formula & case & method & remark & result \\
\hline
α-cristobalite SiO$_2$(101) surface with 4.9 single silanols/nm² & etch step (*CH2)2(*O)SiF + HF(g) + HF(g) → (*CH2)2SiF2 + *OH + HF(g) (HF breaking the Si-O back bond, with a second HF as the proton's relay; CH2 in place of two of the site's O neighbours), simulation cell of 1.63 nm² & r2SCAN+rVV10 & - & theoretical energy gap E$_g$ of the thin slab with its surface states prior to the reaction 6.29 eV; theoretical thin-slab band gap including surface states after the reaction step and removal of any gaseous product 6.56 eV \\
amorphous Si3N4 with 4.3 NH2 and 4.3 NH per nm² & etch step (*N)2(*NH)SiF + HF(g) + NH3(g) → (*N)(*NH)SiF2 + *NH + NH3(g) (HF breaking the Si-N back bond (to *N), with NH3 as the proton's relay), at the Si that starts bonded to F at 1.61, N at 1.70, N at 1.78 and N at 1.82 Å, whose 1.78 Å bond breaks, 1.16 nm² cell & r2SCAN+rVV10 & one patch of a glass that a learned potential made; one site of one small amorphous model; the surface is metastable, as it has a lower form & theoretical energy gap E$_g$ of the thin slab with its surface states prior to the reaction 3.86 eV \\
H/Si(100)-(2×1) with H-Si-Si-H dimers & etch step (*Si)2(*SiH)Si(OCH3) + HCl(g) → (*Si)2SiCl(OCH3) + *SiH2 (HCl breaking the Si-Si dimer bond), simulation cell of 1.18 nm² & HSE06-D3(BJ)//r2SCAN+rVV10 & its k-points omit Γ, so the gap may be too wide & theoretical energy gap E$_g$ of the thin slab with its surface states prior to the reaction 2.08 eV; HOMO level of the slab before the etch step (E$_{vac}$ = 0) -5.44 eV; vacuum-referenced lowest unoccupied eigenvalue of the slab prior to the step -3.36 eV; theoretical HOMO–LUMO gap of the thin slab at the transition state, including surface states 2.15 eV; theoretical E$_g$ of the thin slab with adsorbed products, surface states included 2.16 eV \\
Si0.5Ge0.5(100)-(2×1), with one H on each dimer atom & etch step (*Si)SiH3 → *SiH + SiH2(g) (SiH2 leaving; once the site has reacted with 2 H2), at the Si that starts bonded to H at 1.48, H at 1.49, H at 1.49 and Si at 2.35 Å, whose 1.48 Å bond breaks, whose 2.35 Å bond breaks, 1.22 nm² cell & HSE06-D3(BJ)//r2SCAN+rVV10 & its k-points omit Γ, so the gap may be too wide; may include the relief of strain in an etched pit; one random arrangement of the alloy & theoretical thin-slab band gap including surface states after the reaction step and removal of any gaseous product 2.23 eV; highest occupied orbital energy ε$_{HOMO}$ of the slab relative to E$_{vac}$ (post-step, any volatile product removed) -5.29 eV; lowest unoccupied orbital energy ε$_{LUMO}$ of the slab relative to E$_{vac}$ (post-step, any volatile product removed) -3.06 eV \\
chlorinated α-Al2O3(0001), with 5.1 terminal Cl and 5.1 bridging OH per nm² & reaction O-H* + SiCl4 → O-SiCl3* + HCl (first ligand exchange), 1.37 nm² cell & HSE06-D3(BJ)//r2SCAN+rVV10 & - & theoretical initial band gap E$_g$ of the thin slab with its surface states 6.88 eV; E$_{HOMO}$ (slab, vs. vacuum, before reaction) -9.46 eV; lowest unoccupied eigenvalue of the slab prior to the step (E$_{vac}$ = 0) -2.58 eV; theoretical thin-slab band gap including surface states after the reaction and removal of any gaseous product 5.57 eV; position of the slab's highest filled level on the vacuum scale following the reaction and release of any volatile product -8.67 eV; lowest unoccupied orbital energy of the slab on the vacuum scale after the step, once any gaseous product has left -3.10 eV \\